Crystal & Space group & Theory & Remark & Result \\
\hline
orthorhombic MgZrZn$_{6}$ & No. 38 & r2SCAN meta-GGA & - & bulk resistivity times mean free path along the axis where the product is largest 18.9 ×10⁻¹⁶ Ω m² \\
tetragonal HfPt$_{9}$Zn$_{2}$ & No. 123 & r2SCAN meta-GGA & - & volume per atom 15.2 A^3/atom \\
orthorhombic Nb$_{3}$V$_{2}$B$_{6}$ & No. 65 & r2SCAN meta-GGA & metallic, and in good metals electrons carry most of the heat & ratio of bulk to shear moduli (K/G) 1.28; longitudinal speed of sound 9.23 km s⁻¹; shear-wave speed c$_{s}$ 5.71 km s⁻¹; average acoustic velocity 6.30 km s⁻¹; Θ$_{D}$ 871 K; amorphous limit of the lattice thermal conductivity 2.5 W/m-K \\
monoclinic Ac(SO$_{4}$)F & No. 12 & r2SCAN meta-GGA & - & r2SCAN gap without SOC 6.42 eV \\
Ag2PdGaF6 & P-1 & r2SCAN meta-GGA & - & C$_{11}$ 112 GPa; C$_{12}$ 77.8 GPa; C$_{13}$ 58.2 GPa; C$_{22}$ 105 GPa; C$_{23}$ 51.4 GPa; C$_{33}$ 75.0 GPa \\
Y2RhSn4 & Amm2 & r2SCAN meta-GGA & - & occupation n_5p per Sn atom 2.7; tin 5p band centre (filled states only, Fermi level at zero) -2.97 eV \\
monoclinic Gd$_{2}$SeCl$_{4}$ & No. 15 & r2SCAN meta-GGA & - & volume per atom 25.0 A^3/atom \\
triclinic Ag$_{3}$CoCl$_{2}$F$_{6}$ & No. 2 & r2SCAN+U & - & occupation n_4d per Ag atom 9.6; barycentre of the filled part of the Ag 4d band referenced to the valence band edge E$_{v}$ -2.63 eV; occupation n_3d per Co atom 6.6; barycentre of the filled part of the Co 3d band referenced to the valence band edge E$_{v}$ -5.47 eV; occupation n_3p per Cl atom 5.4; barycentre of the filled part of the Cl 3p band referenced to the valence band edge E$_{v}$ -2.92 eV \\
Ba2Mg6In & C2/m & r2SCAN meta-GGA & - & average net Bader charge per Ba atom 1.05 e; average net Bader charge per Mg atom 0.02 e; average net Bader charge per In atom -2.24 e \\
tetragonal YTaGa & No. 129 & r2SCAN meta-GGA & - & spectral extent of optical hyperbolicity 0.11 eV; ⟨ε$_{2}$^inter⟩ (800–2500 nm) 27 \\
Fr2RbInF6 & Fm-3m & r2SCAN meta-GGA & - & ratio of bulk to shear moduli (K/G) 2.34; longitudinal speed of sound 3.06 km s⁻¹; shear-wave speed c$_{s}$ 1.60 km s⁻¹; average acoustic velocity 1.79 km s⁻¹; Θ$_{D}$ 191 K; amorphous limit of the lattice thermal conductivity 0.45 W/m-K \\
RbMnSbI6 & P312 & r2SCAN+U+rVV10 & - & electron effective mass 1.20 m0 \\
hexagonal ZrRhGe & No. 189 & r2SCAN meta-GGA & - & optical reflectivity R at 450 nm 52 %; optical reflectivity R at 550 nm 51 %; optical reflectivity R at 633 nm 48 %; optical reflectivity R at 650 nm 49 % \\
hexagonal PrZn$_{3}$P$_{3}$ & No. 194 & r2SCAN meta-GGA & - & electron effective mass in the ab plane 0.38 m0; electron effective mass along c 0.68 m0 \\
orthorhombic GdTaO$_{4}$ & No. 36 & r2SCAN meta-GGA & - & calculated electronic band gap 3.99 eV \\
LaPdGe & P-6m2 & r2SCAN meta-GGA & - & absorption cross section per particle volume (C$_{abs}$/V) for a small sphere immersed in water, 400 to 700 nm 18 μm²/μm³; absorption cross section per particle volume (C$_{abs}$/V) for a small sphere immersed in water, 700 to 1350 nm 6.6 μm²/μm³ \\
Y4ScSe5 & I4/m & r2SCAN meta-GGA & - & optical reflectivity R at 450 nm 16 %; optical reflectivity R at 550 nm 54 %; optical reflectivity R at 633 nm 72 %; optical reflectivity R at 650 nm 74 % \\
tetragonal Ir$_{4}$CuAl$_{5}$ & No. 123 & r2SCAN meta-GGA & - & plasma frequency 3.90 eV; Fermi velocity v$_{F}$ (rms) 6.39 ×10⁵ m/s; figure of merit ρ$_{0λ}$ 24.6 ×10⁻¹⁶ Ω m²; min. plasma freq. 3.88 eV; largest principal value of ω$_{p}$ 3.94 eV; ρλ along the most favorable axis 17.6 ×10⁻¹⁶ Ω m² \\
orthorhombic CaNiGeSi & No. 63 & r2SCAN meta-GGA & - & occupation n_3p per Si atom 3.2; silicon 3p band centre (filled states only, Fermi level at zero) -3.60 eV \\
rhombohedral La$_{4}$Cd$_{2}$TlIn & No. 166 & r2SCAN meta-GGA & - & magnetisation μ$_{0M}$ 0.084 T; P(E$_{F}$) 2 % \\
CaMn6GaGe5 & P-6m2 & r2SCAN meta-GGA & - & occupation n_4s per Ge atom 1.5; germanium 4s band centre (filled states only, Fermi level at zero) -8.85 eV; occupation n_4p per Ge atom 3.2; germanium 4p band centre (filled states only, Fermi level at zero) -3.26 eV \\
trigonal RbPuSnCl$_{6}$ & No. 149 & r2SCAN+U & - & Pu-projected spin moment magnitude from a calculation with spin-orbit coupling 4.56 Bohr magnetons; net spin magnetic moment including spin–orbit interaction 4.86 μB per formula unit \\
cubic Ba$_{6}$ZrO$_{8}$ & No. 225 & GW (G0W0@r2SCAN) & - & calculated electronic band gap 4.41 eV \\
ScMg2Rh3 & P-3m1 & r2SCAN meta-GGA & - & mean Bader basin volume V$_{Bader}$ of Sc 9.8 Å3; mean Bader basin volume V$_{Bader}$ of Mg 5.2 Å3; mean Bader basin volume V$_{Bader}$ of Rh 23.8 Å3 \\